Simulation summary

When an Al0.125Ga0.875Sb/InAs heterostructure, strained to AlAs0.125Sb0.875 (001) is calculated with HSE06+SOC, the electron barrier from the first layer into the second is -0.977 eV, the hole barrier from the first layer into the second is 0.530 eV, the theoretical first layer's gap is 0.721 eV and the theoretical second layer's gap is 0.274 eV.
When hexagonal MoTe2 (0001) with an InSe (0001) (P6_3/mmc) overlayer, fit 2 is calculated with r²SCAN+rVV10, the work of separation is 0.246 J/m², the shortest distance across is 3.68 Å and the interface dipole is 0.0760 eV.
When a cubic LaAlO3 (110)/cubic ZrO2 (110) heterostructure, fit 2 is calculated with r²SCAN+rVV10 with HSE06 band edges, the valence offset (film less substrate) is 0.417 eV and the conduction offset (film less substrate) is 0.291 eV.
When half-Heusler TaRuSb (110) covered by tetragonal Hf5Te4 (100) is calculated with r²SCAN+rVV10 with HSE06 band edges (remark: this method failed a lab check: a barrier's change between two metals on one substrate), the electron barrier is 0.802 eV and the hole barrier is 0.445 eV.